First-principles data

AlN [Fm-3m], Al on N's site
functional: r²SCAN with HSE06 band edges
remark: further charges may be stable
(+3/+4) defect level above the top of the valence band: 2.33 eV
(+3/+4) defect level below the bottom of the conduction band: 3.73 eV
(+2/+3) defect level above the top of the valence band: 2.79 eV
(+2/+3) defect level below the bottom of the conduction band: 3.27 eV
(+1/+2) defect level above the top of the valence band: 2.98 eV
(+1/+2) defect level below the bottom of the conduction band: 3.08 eV

dibarium silicide [Pnma], V_Ba, 4c lattice site at (0.02, 0.25, 0.17) in reduced coordinates
functional: HSE06
(−1/0) defect level above the top of the valence band: 0.00 eV
(−1/0) defect level below the bottom of the conduction band: 0.30 eV
(−2/−1) defect level above the top of the valence band: 0.02 eV
(−2/−1) defect level below the bottom of the conduction band: 0.28 eV

InAl3As4 [P-43m], In vacancy
functional: r²SCAN with HSE06 band edges
(−2/−1) defect level above the top of the valence band: 1.02 eV
(−2/−1) defect level below the bottom of the conduction band: 1.16 eV
(−3/−2) defect level above the top of the valence band: 1.35 eV
(−3/−2) defect level below the bottom of the conduction band: 0.82 eV

chalcostibite copper antimony disulphide [Pnma], H_i
functional: DD-RSH-CAM
(−1/+1) defect level above the top of the valence band: 1.16 eV
(−1/+1) defect level below the bottom of the conduction band: 0.63 eV

y-YPS, vanadium substituting for yttrium
functional: r²SCAN with HSE06 band edges
remark: further charges may be stable
(+1/+2) defect level above the top of the valence band: 1.42 eV
(+1/+2) defect level below the bottom of the conduction band: 5.65 eV
(0/+1) defect level above the top of the valence band: 2.51 eV
(0/+1) defect level below the bottom of the conduction band: 4.56 eV
(−1/0) defect level above the top of the valence band: 4.31 eV
(−1/0) defect level below the bottom of the conduction band: 2.77 eV

BaNbSbO6 [P-31c], Ti_Nb
functional: r²SCAN with HSE06 band edges
(−1/0) defect level above the top of the valence band: 1.67 eV
(−1/0) defect level below the bottom of the conduction band: 2.54 eV

rhombohedral LaAlO3 [R-3c], Hf on Al's site next to Hf on Al's site
functional: PBE0
remark: the host may rearrange around Hf_Al–Hf_Al(-1); the host may rearrange around Hf_Al–Hf_Al(-2); at or just beyond a band edge in HSE06
(−2/−1) defect level above the top of the valence band: 5.89 eV
(−2/−1) defect level below the bottom of the conduction band: 0.31 eV

chalcopyrite-ordered GaSb0.5As0.5, H_i
functional: DD-RSH-CAM
(−1/+1) defect level above the top of the valence band: 0.58 eV
(−1/+1) defect level below the bottom of the conduction band: 0.63 eV

dibarium germanate [P21/c], V_Ba, Wyckoff position 4e at (0.32, 0.66, 0.58)
functional: r²SCAN with HSE06 band edges
(0/+2) defect level above the top of the valence band: 0.40 eV
(0/+2) defect level below the bottom of the conduction band: 5.42 eV

wurtzite ZnO [P63mc], H on O's site
functional: HSE06
remark: further charges may be stable
(0/+1) defect level above the top of the valence band: 2.49 eV
experiment: ZnO (P63mc): defect level below the conduction band = 35 meV, or 0.035 eV (for H, shallow donor D1, EPR/ENDOR and Hall)

alpha-quartz germanium(IV) oxide [P3121], nearest-neighbor H_i–F_O pair
functional: HSE06
remark: F_O–H_i(-2) has rearranged away from the named sites; the host may rearrange around F_O–H_i(-2); at or just beyond a band edge in HSE06
(−2/0) defect level above the top of the valence band: 5.64 eV
(−2/0) defect level below the bottom of the conduction band: -0.09 eV

AgNiSbS3 [P212121], Ni vacancy
functional: HSE06
(0/+2) defect level above the top of the valence band: 0.16 eV

3R-molybdenum sulfoselenide, F_Se
functional: HSE06
(0/+1) defect level above the top of the valence band: 0.56 eV
(0/+1) defect level below the bottom of the conduction band: 0.81 eV
(−1/0) defect level above the top of the valence band: 1.24 eV
(−1/0) defect level below the bottom of the conduction band: 0.13 eV

BaYCuTe2Se [Cmcm], V_Se
functional: HSE06
remark: further charges may be stable
(0/+2) defect level above the top of the valence band: 0.71 eV
(0/+2) defect level below the bottom of the conduction band: 0.56 eV

cuspidine (Ca4Si2O7F2), O_i
functional: r²SCAN with HSE06 band edges
(+1/+2) defect level above the top of the valence band: 0.34 eV

Cu3VTe3S [R3m], H_i
functional: HSE06
(−1/0) defect level above the top of the valence band: 0.85 eV
(−1/0) defect level below the bottom of the conduction band: 0.20 eV

CuAsO4 [C2/m], As_Cu
functional: HSE06
remark: further charges may be stable
(0/+2) defect level above the top of the valence band: 1.29 eV
(0/+2) defect level below the bottom of the conduction band: 0.86 eV

polar orthorhombic hafnium(IV) oxide [Pca21], Fe_i
functional: r²SCAN with HSE06 band edges
remark: further charges may be stable
(+3/+4) defect level above the top of the valence band: 1.05 eV

In2Ti2O7 [C2/m], V_Ti
functional: r²SCAN with HSE06 band edges
remark: further charges may be stable
(+3/+4) defect level above the top of the valence band: 1.03 eV
(+3/+4) defect level below the bottom of the conduction band: 3.84 eV

calcium pyrovanadate [C2/m], Ni_V
functional: HSE06
(+2/+3) defect level above the top of the valence band: 0.19 eV
(+2/+3) defect level below the bottom of the conduction band: 4.59 eV

Cu2CdGeTeS3 [Cm], V_Cd
functional: DD-RSH-CAM
(−2/0) defect level above the top of the valence band: 0.47 eV
(−2/0) defect level below the bottom of the conduction band: 1.05 eV

bixbyite In2O3 [Ia-3], H on O's site
functional: r²SCAN with HSE06 band edges
remark: further charges may be stable
(0/+1) defect level above the top of the valence band: 2.57 eV

ReO3-type uranic oxide, W_U
functional: r²SCAN with HSE06 band edges
remark: further charges may be stable; The perfect crystal gains by a distortion that a defect or a carrier set off in another calculation, so it is probably unstable at 0 K, and these numbers are for the undistorted form
(+1/+3) defect level above the top of the valence band: 0.97 eV
(+1/+3) defect level below the bottom of the conduction band: 2.28 eV
(0/+1) defect level above the top of the valence band: 1.25 eV
(0/+1) defect level below the bottom of the conduction band: 1.99 eV

zircon (ZrSiO4), nearest-neighbor La_Zr–La_Zr pair
functional: HSE06
remark: the host may rearrange around La_Zr–La_Zr(+2); the host may rearrange around La_Zr–La_Zr(+1)
(+1/+2) defect level above the top of the valence band: 0.07 eV
(+1/+2) defect level below the bottom of the conduction band: 6.39 eV